Computed values

compound & symmetry & system & functional & remark & result \\
\hline
bare CoSi2(111), ending in a Si-Co-Si trilayer & - & surface Co atom (bonded to 6 Si, and to C and Al of the adsorbate; level with the adsorbate-free surface's top heavy atom) beside intact adsorbed AlEt3, coverage 0.91 per nm² & RPBE ΔSCF on r2SCAN+rVV10 geometries & its lab check passed, but had no case like this; its calibration, in a metal, may not carry over; at best metastable, as a reacted form is lower & Fermi-referenced Co 2p3/2 XPS binding energy calibrated to a single measured peak 778.49 eV \\
intermediate in the aqueous cleavage of the B-O bond of [B(OH)2F-OSiH3]⁻ (a cluster model of borosilicate glass) by H3PO4 & - & 3 further explicit waters, etchant at 1 mol/L, dissociative path; at this point: with the bond broken and nothing in its place & ωB97M-V/SMD//B3LYP-D4 & - & q$_{IAO}$(central B) 1.06 e; net atomic charge of the leaving O from IAO population analysis -0.89 e \\
AlZr$_{3}$ & Pm$\bar{3}$m & (001) top surface, current in that plane and perpendicular to [100], single crystal with fully diffuse surfaces & r2SCAN + a Boltzmann size-effect model & not checked against measurements; its bulk resistivity comes from a calculation that missed its lab check & resistivity of a 5 nm wide square wire at 295 K 66.3 μΩ·cm; resistivity of a 10 nm wide square wire at 295 K 50.0 μΩ·cm; resistivity of a 20 nm wide square wire at 295 K 42.4 μΩ·cm \\
reaction CH* → C* + H* on Mo/N-terminated β-Mo2N(001) & - & - & rev-vdW-DF2 & not checked against measurements & energy of reaction with all species adsorbed separately -0.25 eV \\
gallium(III) nitride (GaN) & - & copper atom occupying a gallium lattice site, charge +1, spin 3/2, about C3v symmetry, nucleus: Cu with 4 N at 1.96 Å, part of the defect and with the most spin & HSE06 & transition-metal guests' couplings missed their lab check; much of the isotropic part may be the PAW potential's error; the orbital term is left out, and may be large & ⁶³Cu HFC principal component of least magnitude -260 MHz; intermediate-magnitude principal value of the ⁶³Cu hyperfine tensor -267 MHz; largest-magnitude principal ⁶³Cu HFCC -267 MHz; core-electron part A$_{1c}$ of the ⁶³Cu contact hyperfine coupling -73.4 MHz \\
YNi2Ge2 & I4/mmm & (100) top surface, current in that plane and perpendicular to [010], single crystal with fully diffuse surfaces & r2SCAN + a Boltzmann size-effect model & not checked against measurements; its bulk resistivity comes from a calculation that missed its lab check & thin-film resistivity at 295 K and 5 nm thickness 21.4 μΩ·cm; thin-film resistivity at 295 K and 10 nm thickness 18.4 μΩ·cm; thin-film resistivity at 295 K and 20 nm thickness 16.8 μΩ·cm \\
an isolated pair of neutral O and Zn atoms & - & lowest electronic state found, positive if the Zn end is positive & scalar-relativistic r2SCAN & - & electric dipole moment at an internuclear distance of 0.9 Å -0.20 D; electric dipole moment at an internuclear distance of 1 Å 0.92 D; electric dipole moment at an internuclear distance of 1.1 Å 2.02 D; electric dipole moment at an internuclear distance of 1.2 Å 2.98 D; electric dipole moment at an internuclear distance of 1.3 Å 3.75 D; electric dipole moment at an internuclear distance of 1.4 Å 4.35 D \\
hydroxyl-terminated bixbyite In$_{2}$O$_{3}$(111) with 3.4 bridging OH groups per square nanometer & - & Cl atom (in Cl3Hf; bonded to Hf; one of 3 alike) of the adsorbed product of the step O-H* + HfCl4 → O-HfCl3* + HCl, coverage 0.56 per nm² & HSE06 ΔSCF on r2SCAN+rVV10 geometries & its lab check passed, but had no case like this; the product may have lower forms & Cl 2p3/2 BE (vs. E$_{vac}$ of the adsorbate-free surface, one-point calibration to experiment) 203.12 eV \\
asymmetric Σ27 35.4° (1 $\bar{4}$ 1)/($\bar{1}$1 $\bar{4}$ 5) GB in CsCl-type RuAl with Ru on Al sites & - & lowest arrangement found, 1.77 antisite atoms per nm² & r2SCAN & not checked against measurements & average segregation energy per antisite atom relative to a substitutional site in bulk RuAl (negative if bound) -0.54 eV \\
H interstitial in 2:1:1 (In:Ga:Zn) amorphous In-Ga-Zn oxide & - & 171-atom sample no. 4 & HSE06 + transition-state theory with r2SCAN prefactors & a learned potential made the glass; the activation energy is too high, to judge by measurements & diffusion activation energy of the defect (charge state +1, 100–400 °C) 0.98 eV; Arrhenius pre-exponential of the diffusivity as log10(D$_{0}$ in cm²/s), q = +1, T = 100–400 °C -3.0 \\
non-crystalline InGaZnO$_{4}$ & - & In atom (bonded to 5 O; 3.94 Å from the defect) at an O vacancy holding one H (charge +1; as H on metal; the missing O was bonded to 2 In, 1 Ga and 1 Zn; nearest metals Ga at 2.0 Å, In at 2.3 Å, Zn at 2.3 Å, In at 2.4 Å and Zn at 3.3 Å) & r2SCAN & not checked against measurements; a learned potential made the glass; without the cell's charged background, about 0.2 eV higher per unit of positive charge; with the core hole its sign may differ & In 1s XPS binding energy shift (initial-state approximation) referenced to the mean of all In sites in the defect-free film -0.15 eV; In 1s binding energy shift in the initial-state approximation, relative to the same atom without the defect 0.03 eV \\
H/β-Si$_{3}$N$_{4}$(10$\bar{1}$0) (4.5 NH$_{2}$ nm⁻², 4.5 NH nm⁻²) & - & coverage 0.76 per nm² & rev-vdW-DF2//r2SCAN+rVV10 & not checked against measurements; a self-trapped state could be lower & energy of adsorption, negative when adsorption is favorable -0.82 eV; adsorption energy E$_{ads}$, with ½ E(H$_{2}$) as the adsorbate reference 1.61 eV \\
zincblende Si$_{0.5}$Ge$_{0.5}$ & - & pair made of a hydrogen interstitial defect and a boron atom occupying a germanium lattice site, an ordered alloy, charge 0, C3v symmetry & PBEsol at r2SCAN's lattice & - & bond length r(H–B) at the defect centre (64-site cell, one-point Brillouin-zone sampling) 1.335 Å \\
La-doped wurtzite AlN with La on 33.3% of cation sites & - & (0001) film at +3% biaxial strain, one quasi-random Al32La16N48 cell & r2SCAN+rVV10 & - & calculated density 4.712 g/cm³; effective polar phonon frequency perpendicular to c 364 1/cm; c-axis effective polar phonon wavenumber 359 1/cm \\
an isolated pair of neutral H and Ru atoms & - & lowest electronic state found, head-on collision, by centre-of-mass energy & scalar-relativistic ωB97M-V & not checked against measurements & internuclear separation at closest approach for E = 1000 eV 0.1886 Å; internuclear separation at closest approach for E = 3000 eV 0.101 Å \\
gas-phase ion-pair formation e⁻ + Ni(MeCp)F → NiF⁻ + MeCp⁺ + e⁻ & - & - & ωB97M-V//ωB97X-D3(BJ) & not checked against measurements; a ground state's spin is unsure; an electronic state is unsure & thermochemical threshold E$_{th}$(0 K) 10.06 eV \\
EtSH adsorbed on TiN(111), with a full layer of NH in the places of the next N & - & coverage 1.08 per nm², intact & vdW-DF2 & not checked against measurements; an idealized termination & energy of adsorption, negative when adsorption is favorable -0.36 eV \\
surface reaction CCHO(ads) + O(ads) → CCO(ads) + OH(ads) on Mo(111) & - & - & optB88-vdW//rev-vdW-DF2 & the same calculation in rev-vdW-DF2 missed its lab check & reaction barrier referenced to the separately adsorbed reactants 1.40 eV \\
gaseous ReH3⁺ & - & quartet, cation of: rhenium trihydride & ωB97X-D3(BJ) & - & mode 1 harmonic frequency (6 modes sorted low to high) 329 1/cm; mode 2 harmonic frequency (6 modes sorted low to high) 376 1/cm; mode 3 harmonic frequency (6 modes sorted low to high) 378 1/cm; mode 4 harmonic frequency (6 modes sorted low to high) 2226 1/cm; mode 5 harmonic frequency (6 modes sorted low to high) 2226 1/cm; mode 6 harmonic frequency (6 modes sorted low to high) 2252 1/cm \\
missing O atom with H added, near the boundary of amorphous SiO$_{2}$ on amorphous InGaZnO$_{4}$ (model 2) & - & 0.4 Å into the amorphous SiO2 from interface 1 & HISS & one site in one model; shallow levels aren't counted; the passivant doesn't stay bonded at the defect; includes a wider rearrangement of the stack; its depth differs with its charge & most stable defect charge state with the Fermi energy at the amorphous InGaZnO$_{4}$ valence-band edge 3 e; most stable charge state when E$_{F}$ lies at the CBM of a-InGaZnO$_{4}$ 1 e \\
4H-silicon carbide & P6$_{3}$mc & nickel interstitial defect, in its lowest form at each charge & DD-r2SCAN & not checked against measurements & lowest principal value of the elastic dipole tensor for q = +1, E$_{F}$ = E$_{VBM}$ (positive = expansive) 10.5 eV; elastic dipole tensor, middle principal component, q = +1, E$_{F}$ at VBM, positive if the defect expands the lattice 14.4 eV; largest principal elastic dipole component, q = +1, Fermi level referenced to and set at the VBM (positive sign for lattice dilation) 16.1 eV \\
gas-phase dissociative ionization e⁻ + MoO2Cl2(OMe2) → MoO2Cl(OMe2)⁺ + Cl + 2 e⁻ & - & - & r2SCAN-D4//ωB97X-D3(BJ) & not checked against measurements & thermochemical threshold E$_{th}$(0 K) 10.73 eV \\
amorphous TiO$_{2}$ with 4.1 OH/nm² & - & ethanol adsorbed, 1.46 nm² cell & rev-vdW-DF2//r2SCAN+rVV10 & not checked against measurements; one patch of a glass that a learned potential made & molecular ΔE$_{ads}$ (negative for binding) -1.07 eV \\
transition state of the gas-phase abstraction Ir(EtCp)(cod) + H → Ir(cyclo[C(CHCH3)CHCHCHCH])(cod) + H2 & - & doublet path; cod: 1,5-cyclooctadiene & ωB97X-D3(BJ) & - & d(C–H) of the breaking bond 1.29 Å; Mayer bond order for the C-H bond being cleaved 0.55; interatomic distance of the nascent H-H bond 1.01 Å; Mayer bond order of the forming H-H bond 0.43 \\